{"formula": "amorphous HfO2 on monolayer WSe2", "case": "O atom (bonded to 3 Hf at 1.98 to 2.15 Å; 5.1 Å from the defect's centre; 3.3 Å into the amorphous HfO2 from the interface) at a Se vacancy with added 2 F (charge 0; 1.3 Å into the monolayer WSe2 from the interface) in a stack", "xc": "r2SCAN ΔSCF on HSE06+D3(BJ) geometries", "remark": "atoms' shifts narrowly missed their lab check; one small model of the interface", "ΔBE(O 1s) vs. the interior mean of defect-free amorphous HfO2 [eV]": -0.01}
{"formula": "α-cristobalite SiO2(101) with 4.9 single silanols per nm²", "case": "O atom (in C5H15N2O3Sn; bonded to O and Sn) of the adsorbed product of the step O-SnMe(NMe2)2* + O3 → O-Sn(NMe2)2(OOOMe)* (earlier: SnMe(NMe2)3 binds at O-H and loses NMe2 as HNMe2), coverage 0.61 per nm²", "xc": "r2SCAN ΔSCF on r2SCAN+rVV10 geometries", "remark": "not checked against measurements; the product may have lower forms; less sure, as electrons probably drifted into a level that the hole pulls down", "O 1s binding energy shift relative to O bonded to O in gas-phase O3 [eV]": -3.51, "screening contribution to the O 1s binding energy shift vs. O bonded to O in gaseous O3 [eV]": -2.24}
{"formula": "nitrided SiO2 on the (0001) and (000-1) faces of 4H-SiC", "case": "O atom (bonded to 1 H at 0.97 Å and 2 Si at 1.77 to 1.80 Å; bonded to the added H; 0.9 Å into the amorphous SiO2 from the interface at the Si face (0001) of 4H-SiC) at interstitial H (charge +1; 1.4 Å into the amorphous SiO2 from the interface at the Si face (0001) of 4H-SiC) in a stack", "xc": "HSE06 ΔSCF", "remark": "atoms' shifts narrowly missed their lab check; one small model of the interface", "ΔBE(O 1s) vs. the interior mean of defect-free amorphous SiO2 [eV]": 2.79}
{"formula": "a-Al2O3 on bixbyite-type In2O3(001)", "case": "O atom (bonded to 1 H at 0.99 Å and 2 In at 2.26 to 2.30 Å; bonded to the added H; 4.5 Å into the bixbyite In2O3 from the interface) at Mg on In's site with added H (charge 0; 3.8 Å into the bixbyite In2O3 from the interface) in a stack", "xc": "r2SCAN ΔSCF on HSE06 geometries", "remark": "atoms' shifts narrowly missed their lab check; one small model of the interface", "core-level O 1s binding-energy shift (relative to the mean line inside the bixbyite In2O3 without the defect) [eV]": 1.53}
{"formula": "amorphous In-Ga-Zn-O (In:Ga:Zn = 2:3:1)", "case": "O atom (neighbours Ga at 1.94 Å (which has 4 O), Zn at 2.05 Å (4 O), In at 2.20 Å (6 O), In at 2.22 Å (5 O); 2.48 Å from the defect) at an O vacancy holding one H (charge -1; as H on metal; the missing O was bonded to 1 In and 2 Ga; nearest metals In at 1.8 Å, Ga at 1.8 Å, Ga at 2.4 Å, Zn at 2.8 Å and In at 2.9 Å)", "xc": "r2SCAN ΔSCF", "remark": "not checked against measurements; a learned potential made the glass; metals trap two of the electrons, and in HSE06 such forms are almost never as stable as charge +1; without the cell's charged background, about 0.2 eV higher per unit of positive charge", "O 1s core-level binding energy shift relative to the O average in the defect-free film [eV]": -0.65}
{"formula": "amorphous In-Ga-Zn-O (In:Ga:Zn = 4:1:1)", "case": "O atom (of a hydroxyl; neighbours In at 2.21 Å (which has 6 O), In at 2.25 Å (6 O), In at 2.30 Å (6 O); H at 1.018 Å; 1.02 Å from the defect) at interstitial H (charge +1; as a hydroxyl; nearest metals In at 2.5 Å, In at 2.6 Å, In at 2.6 Å, In at 2.7 Å and Ga at 2.8 Å)", "xc": "LAK ΔSCF on r2SCAN geometries", "remark": "a learned potential made the glass; without the cell's charged background, about 0.2 eV higher per unit of positive charge", "O 1s core-level binding energy shift relative to the O average in the defect-free film [eV]": 1.68}
{"formula": "amorphous In-Ga-Zn oxide (In:Ga:Zn = 3:2:1)", "case": "O atom (neighbours Ga at 1.81 Å (which has 4 O), Ga at 1.86 Å (5 O), In at 2.35 Å (6 O); 2.6 Å from the defect) at interstitial H (charge -1; as H on metal; nearest metals In at 1.8 Å, In at 1.9 Å, In at 2.7 Å, In at 3.0 Å and Zn at 3.2 Å)", "xc": "HSE06 ΔSCF on r2SCAN geometries", "remark": "not checked against measurements; a learned potential made the glass; usually not the lowest form at this charge; without the cell's charged background, about 0.2 eV higher per unit of positive charge", "O 1s core-level binding energy shift relative to the O average in the defect-free film [eV]": -0.04}
{"formula": "amorphous Ga-Zn-O with Ga:Zn = 1:5", "case": "O atom (neighbours Zn at 1.82 Å (which has 3 O), Zn at 1.98 Å (4 O), Zn at 2.03 Å (4 O), Zn at 2.03 Å (4 O); 3.03 Å from the defect) at an O vacancy (charge +2; the missing O was bonded to 5 Zn; nearest metals Zn at 2.3 Å, Zn at 2.3 Å, Zn at 2.4 Å, Zn at 2.6 Å and Zn at 2.7 Å)", "xc": "LAK ΔSCF on r2SCAN geometries", "remark": "not checked against measurements; a learned potential made the glass; includes a lasting rearrangement of the glass; without the cell's charged background, about 0.2 eV higher per unit of positive charge", "O 1s core-level binding energy shift relative to the O average in the defect-free film [eV]": 0.75}
{"formula": "amorphous In-Zn-O with In:Zn = 5:1", "case": "hydroxyl's O at interstitial H (charge -1; with two electrons trapped on metals)", "xc": "HSE06 ΔSCF on r2SCAN geometries", "remark": "a learned potential made the glass; without the cell's charged background, about 0.2 eV higher per unit of positive charge; most sites may ionize in a larger cell; some sites aren't minima in HSE06; most sites include a lasting rearrangement of the glass; most sites are probably less stable than at charge +1", "average O 1s binding energy shift of 29 sites with respect to the O average in the defect-free film [eV]": 1.10, "O 1s core-level binding energy shift relative to the O average in the defect-free film (minimum over 29 sites) [eV]": 0.21, "highest O 1s core-level shift among 29 sites, relative to the mean O 1s binding energy of the defect-free film [eV]": 2.04, "O 1s XPS binding energy shift from the oxygen average of the defect-free film, mean of the 7 sites coordinated to 2 In and 1 Zn [eV]": 1.07, "ΔEB(O 1s) relative to the O average in the defect-free film (mean of the 12 sites coordinated to 3 In) [eV]": 1.34, "O 1s XPS binding energy shift from the oxygen average of the defect-free film, mean of the 4 sites coordinated to 1 In and 1 Zn [eV]": 0.93}
{"formula": "amorphous In-Ga-Zn-O (In:Ga:Zn = 1:3:6)", "case": "O atom (neighbours Ga at 1.84 Å (which has 4 O), Zn at 1.94 Å (4 O), Zn at 1.98 Å (3 O), Zn at 2.30 Å (4 O); 2.55 Å from the defect) at interstitial H (charge -1; as H on metal; nearest metals Zn at 1.7 Å, Zn at 1.7 Å, Ga at 2.9 Å, Zn at 3.1 Å and Ga at 3.4 Å)", "xc": "HSE06 ΔSCF on r2SCAN geometries", "remark": "not checked against measurements; a learned potential made the glass; usually not the lowest form at this charge; without the cell's charged background, about 0.2 eV higher per unit of positive charge", "O 1s core-level binding energy shift relative to the O average in the defect-free film [eV]": -0.05}
{"formula": "hydroxylated α-Al2O3(0001) surface with 15.3 bridging OH groups per nm²", "case": "O atom (in a molecule with no bond to the surface; bonded to C; one of 3 alike) of intact adsorbed tricarbonyl(1,3-cyclohexadiene)ruthenium, coverage 0.73 per nm²", "xc": "PBEsol ΔSCF on r2SCAN+rVV10 geometries", "remark": "not checked against measurements", "core-level O 1s binding-energy shift (relative to O bonded to C in gaseous Ru(chd)(CO)3) [eV]": -0.92}
{"formula": "amorphous SiO2 on amorphous InGaZnO4", "case": "O atom (bonded to 1 Si at 1.64 Å and 2 In at 2.13 to 2.34 Å; 2.8 Å from the defect's centre; 0.1 Å into the amorphous SiO2 from the interface) at an O vacancy with added NH (charge 0; 1.6 Å into the amorphous InGaZnO4 from the interface) in a stack", "xc": "PBEsol ΔSCF on HSE06 geometries", "remark": "atoms' shifts narrowly missed their lab check; one small model of the interface; includes this model's interface dipole", "ΔBE(O 1s) vs. the interior mean of defect-free amorphous InGaZnO4 [eV]": 0.82, "O 1s initial-state shift with respect to the average binding energy in the interior of the amorphous InGaZnO4 without the defect [eV]": 0.18, "final-state term in ΔEB(O 1s), taking the interior mean of the defect-free amorphous InGaZnO4 as zero [eV]": 0.64}
{"formula": "fluorine-passivated Si(100)-2×1 surface with a single F on every dimer atom", "case": "O atom (in CO2; bonded to C, and to Si of the surface) of reacted CO2 (inserted into a surface Si-Si bond), coverage 0.85 per nm²", "xc": "r2SCAN ΔSCF on r2SCAN+rVV10 geometries", "remark": "not checked against measurements; other products may be lower", "ΔBE(O 1s) vs. O bonded to C in CO2(g) [eV]": -3.06, "initial-state contribution to the O 1s core-level shift relative to O bonded to C in gas-phase CO2 [eV]": 0.34, "final-state relaxation contribution to the O 1s chemical shift from oxygen bonded to carbon in the free CO2 molecule [eV]": -3.40}
{"formula": "amorphous In-Ga-O with In:Ga = 1:1", "case": "O atom (of a hydroxyl; neighbours Ga at 1.87 Å (which has 4 O), In at 2.16 Å (5 O); H at 0.996 Å; 1.0 Å from the defect) at interstitial H (charge +1; as a hydroxyl; nearest metals Ga at 2.3 Å, Ga at 2.5 Å, In at 2.7 Å, In at 2.8 Å and Ga at 3.3 Å)", "xc": "LAK ΔSCF on r2SCAN geometries", "remark": "a learned potential made the glass; includes a lasting rearrangement of the glass; without the cell's charged background, about 0.2 eV higher per unit of positive charge", "O 1s core-level binding energy shift relative to the O average in the defect-free film [eV]": 1.46}
{"formula": "alpha-tin monoxide", "case": "yttrium–yttrium complex (YSn–YSn), charge +2, atom: O with 2 Y at 2.12 to 2.19 Å, 1 Sn at 2.20 Å and 1 O at 2.70 Å, part of the defect", "xc": "r2SCAN ΔSCF", "remark": "such values missed their lab check", "O 1s core-level binding energy shift from the defect-free crystal [eV]": -0.13, "initial-state term of ΔEB(O 1s) (defective minus perfect crystal) [eV]": -0.45, "final-state contribution to the O 1s core-level shift relative to the perfect crystal [eV]": 0.32}
{"formula": "amorphous HfO2 on amorphous InGaZn4O7", "case": "O atom (bonded to 1 H at 1.02 Å, 1 Ga at 1.84 Å and 1 Hf at 2.15 Å; bonded to the added H; at the interface) at an O vacancy with added 2 H (charge +4; 1.8 Å into the amorphous HfO2 from the interface) in a stack", "xc": "PBEsol ΔSCF on HSE06 geometries", "remark": "atoms' shifts narrowly missed their lab check; one small model of the interface; includes a wider rearrangement of the stack; the passivant doesn't stay bonded at the defect", "O 1s core-level shift relative to the same atom in the defect-free structure [eV]": 1.71, "O 1s binding-energy shift excluding final-state screening, vs. the same atom with no defect [eV]": 1.13, "final-state contribution to the O 1s core-level shift relative to the same atom without the defect [eV]": 0.58}
{"formula": "Al2O3 on In0.5Ga0.5As(001) with cation termination", "case": "O atom (bonded to 3 Al at 1.78 to 1.87 Å; 2.9 Å from the defect's centre; 2.3 Å into the amorphous Al2O3 from the interface) at a Ga dangling bond (backed by two As and one O) with added OH (charge 0; 0.2 Å into the amorphous Al2O3 from the interface) in a stack", "xc": "PBEsol ΔSCF on HSE06 geometries", "remark": "atoms' shifts narrowly missed their lab check; one small model of the interface; the alloy is an ordered stand-in", "ΔBE(O 1s) vs. the interior mean of defect-free amorphous Al2O3 [eV]": -0.08, "O 1s initial-state shift with respect to the average binding energy in the interior of the amorphous Al2O3 without the defect [eV]": 0.19, "final-state term in ΔEB(O 1s), taking the interior mean of the defect-free amorphous Al2O3 as zero [eV]": -0.27}
{"formula": "monoclinic hafnia", "case": "lutetium–vacancy complex (LuHf–VO), charge +1, on the O site with 3 Hf at 2.04 to 2.14 Å, atom: O with 2 Hf at 1.99 to 2.10 Å and 1 Lu at 2.21 Å, 2.2 Å from the defect", "xc": "HSE06 ΔSCF on r2SCAN geometries", "remark": "such values missed their lab check", "O 1s BE shift referenced to the same crystallographic site in the pristine host [eV]": 0.21, "ΔEB(O 1s) relative to the perfect-crystal O site average [eV]": -0.04}
{"formula": "amorphous Al2O3 capped with amorphous ZrO2", "case": "O atom (bonded to 1 Al at 1.86 Å and 2 Zr at 2.09 to 2.14 Å; 2.3 Å from the defect's centre; 0.1 Å into the amorphous ZrO2 from the interface) at an O vacancy (charge +2; 1.8 Å into the amorphous ZrO2 from the interface) in a stack", "xc": "PBEsol ΔSCF on HSE06 geometries", "remark": "atoms' shifts narrowly missed their lab check; one small model of the interface; includes a wider rearrangement of the stack", "O 1s core-level shift relative to the same atom in the defect-free structure [eV]": 0.75, "O 1s binding-energy shift excluding final-state screening, vs. the same atom with no defect [eV]": 0.80, "final-state contribution to the O 1s core-level shift relative to the same atom without the defect [eV]": -0.05}
{"formula": "ZrO2(-111) (monoclinic, clean surface)", "case": "O atom (in C4H9O; bonded to C, and to Zr of the surface; accepting an H bond from O) of reacted tBuOH (split into C4H9O (on Zr) and H (on O)), coverage 0.75 per nm²", "xc": "PBEsol ΔSCF on r2SCAN+rVV10 geometries", "remark": "not checked against measurements; other products may be lower", "core-level O 1s binding-energy shift (relative to O bonded to H and C in gaseous tBuOH) [eV]": -2.47}
{"formula": "W(110)/a-SiO2/W(110) stack with 1.8 extra O atoms per nm²", "case": "O atom (bonded to 2 Si at 1.61 to 1.67 Å with an angle of 126°; 2.4 Å from the defect's centre; 3.4 Å into the amorphous SiO2 from the electrode's outer plane) at an O vacancy (1.7 Å into the amorphous SiO2 from the electrode's outer plane) in a stack", "xc": "PBEsol ΔSCF on r2SCAN geometries", "remark": "atoms' shifts narrowly missed their lab check; one small model of the interface; the stack has a lower, rebuilt form; the shift's zero is unsure by a few tenths of an eV", "shift in the oxygen 1s core-electron binding energy from its mean between 3 and 5.5 Å from the metal in defect-free amorphous SiO2 [eV]": -0.70, "O 1s initial-state BE shift relative to the average for atoms between 3 and 5.5 Å from the metal in pristine amorphous SiO2 [eV]": -0.13, "O 1s core-level shift due to final-state effects, taking as reference the mean line 3 to 5.5 Å from the metal in the defect-free amorphous SiO2 layer [eV]": -0.57}
{"formula": "hexagonal lanthana", "case": "yttrium–vacancy complex (YLa–VO), charge -2, on the O site with 6 La at 2.73 Å, atom: O with 1 Y at 2.35 Å and 3 La at 2.36 to 2.50 Å, 2.3 Å from the defect", "xc": "r2SCAN ΔSCF", "remark": "such values missed their lab check; less sure, as charge may have moved towards the hole", "O 1s BE shift referenced to the same crystallographic site in the pristine host [eV]": -0.38, "ΔEB(O 1s) relative to the perfect-crystal O site average [eV]": -0.25, "ΔEB(O 1s) due to final-state effects (vs. the same site in the pristine host) [eV]": -0.14}
{"formula": "HfZrO4", "sg": "Pc", "case": "Sr on Hf's site next to a vacancy of O, polar orthorhombic phase, Hf and Zr in alternate (001) planes, charge -2, on the O site with 2 Hf at 2.04 to 2.13 Å and 1 Zr at 2.17 Å, atom: O with 2 Zr at 2.08 to 2.22 Å, 1 Hf at 2.12 Å and 1 Sr at 2.52 Å, 2.5 Å from the defect", "xc": "PBEsol ΔSCF on r2SCAN geometries", "remark": "such values missed their lab check", "O 1s BE shift referenced to the same crystallographic site in the pristine host [eV]": -0.76, "ΔEB(O 1s) relative to the perfect-crystal O site average [eV]": -0.53}
{"formula": "hydroxyl-terminated wurtzite ZnO(0001) with bridging OH at a surface density of 5.6 nm⁻²", "case": "O atom (in HO2; bonded to O, and to 2 Zn of the surface) of the adsorbed product of the step OH* + H2O2 → OOH* + H2O, coverage 0.92 per nm²", "xc": "PBEsol ΔSCF on r2SCAN+rVV10 geometries", "remark": "not checked against measurements; the slab has an unscreened polarization field; the product may have lower forms; less sure, as electrons probably drifted into a level that the hole pulls down", "O 1s BE shift (ref. O bound to H and O in H2O2 gas) [eV]": -6.14}
{"formula": "Al2O3 on a 4H-SiC(0001) substrate", "case": "O atom (bonded to 4 Al at 1.84 to 2.20 Å; 4.3 Å from the defect's centre; 3.1 Å into the amorphous Al2O3 from the interface at the Si face (0001) of 4H-SiC) at an O vacancy (charge +2; 5.3 Å into the amorphous Al2O3 from the interface at the C face (000-1) of 4H-SiC) in a stack", "xc": "HSE06 ΔSCF", "remark": "atoms' shifts narrowly missed their lab check; one small model of the interface; includes a wider rearrangement of the stack; not converged with the cell's size", "ΔBE(O 1s) vs. the interior mean of defect-free amorphous Al2O3 [eV]": 0.27}
{"formula": "amorphous InGaZn4O7 capped with amorphous Al2O3", "case": "O atom (bonded to 1 Al at 1.71 Å and 2 Zn at 1.90 to 1.93 Å; 4.3 Å from the defect's centre; 0.1 Å into the amorphous Al2O3 from the interface) at an O vacancy with 2 N in place of 2 O beside it (charge 0; 1.3 Å into the amorphous Al2O3 from the interface) in a stack", "xc": "r2SCAN ΔSCF on HSE06 geometries", "remark": "atoms' shifts narrowly missed their lab check; one small model of the interface; includes a wider rearrangement of the stack; atoms move off their sites", "ΔBE(O 1s) vs. the interior mean of defect-free amorphous Al2O3 [eV]": -1.05}
{"formula": "W(110)/m-HfO2(010)/W(110) stack with 5.6 extra O atoms per nm²", "case": "O atom (bonded to 3 Hf at 2.04 to 2.09 Å; 3.0 Å from the defect's centre; 4.4 Å into the monoclinic HfO2(010) from the electrode's outer plane) at Si on Hf's site (2.0 Å into the monoclinic HfO2(010) from the electrode's outer plane) in a stack", "xc": "r2SCAN ΔSCF", "remark": "atoms' shifts narrowly missed their lab check; one small model of the interface; includes a wider rearrangement of the stack", "O 1s core-level shift relative to the same atom in the defect-free structure [eV]": -0.71}
{"formula": "amorphous In-Ga-Zn oxide (In:Ga:Zn = 1:4:1)", "case": "O atom (neighbours Ga at 1.87 Å (which has 4 O), In at 2.11 Å (5 O), In at 2.22 Å (5 O); 2.62 Å from the defect) at an O vacancy holding one H (charge +1; as H on metal; the missing O was bonded to 1 In and 2 Ga; nearest metals Ga at 1.8 Å, Ga at 1.9 Å, In at 2.4 Å, Ga at 3.2 Å and Ga at 3.5 Å)", "xc": "HSE06 ΔSCF on r2SCAN geometries", "remark": "not checked against measurements; a learned potential made the glass; without the cell's charged background, about 0.2 eV higher per unit of positive charge", "O 1s core-level binding energy shift relative to the O average in the defect-free film [eV]": 0.24}
{"formula": "amorphous SiO2 capped with amorphous Al2O3", "case": "O atom (bonded to 3 Si at 1.76 to 1.78 Å; 4.3 Å from the defect's centre; 3.0 Å into the amorphous SiO2 from the interface) at an O vacancy (charge +2; 4.8 Å into the amorphous SiO2 from the interface) in a stack", "xc": "HSE06 ΔSCF", "remark": "atoms' shifts narrowly missed their lab check; one small model of the interface; atoms move off their sites; includes this model's interface dipole", "ΔBE(O 1s) vs. the interior mean of defect-free amorphous Al2O3 [eV]": 3.43}
{"formula": "Al2O3/Si(001) interface", "case": "O atom (bonded to 3 Al at 1.85 to 1.96 Å; 2.8 Å from the defect's centre; 6.0 Å into the amorphous Al2O3 from the interface) at an O vacancy (charge 0; 3.8 Å into the amorphous Al2O3 from the interface) in a stack", "xc": "r2SCAN ΔSCF on HSE06 geometries", "remark": "atoms' shifts narrowly missed their lab check; one small model of the interface; includes a wider rearrangement of the stack", "O 1s core-level shift relative to the same atom in the defect-free structure [eV]": 0.47}
{"formula": "amorphous InGaZnO4 capped with amorphous HfO2", "case": "O atom (bonded to 1 H at 1.00 Å and 3 Hf at 2.15 to 2.29 Å; bonded to the added H; 3.5 Å into the amorphous HfO2 from the interface) at an O vacancy with added H (charge +3; 2.7 Å into the amorphous HfO2 from the interface) in a stack", "xc": "PBEsol ΔSCF on HSE06 geometries", "remark": "atoms' shifts narrowly missed their lab check; one small model of the interface; includes a wider rearrangement of the stack; atoms move off their sites; the passivant doesn't stay bonded at the defect", "ΔBE(O 1s) vs. the interior mean of defect-free amorphous HfO2 [eV]": 1.53, "O 1s initial-state shift with respect to the average binding energy in the interior of the amorphous HfO2 without the defect [eV]": 0.94, "final-state term in ΔEB(O 1s), taking the interior mean of the defect-free amorphous HfO2 as zero [eV]": 0.59}
{"formula": "amorphous Ga-Zn oxide (Ga:Zn = 1:1)", "case": "O atom (neighbours Ga at 1.83 Å (which has 4 O), Zn at 1.89 Å (4 O), Zn at 1.90 Å (4 O)), defect-free, quenched sample 3", "xc": "HSE06 ΔSCF on r2SCAN geometries", "remark": "not checked against measurements; a learned potential made the glass", "O 1s core-level binding energy shift relative to the O average in the defect-free film [eV]": -0.24}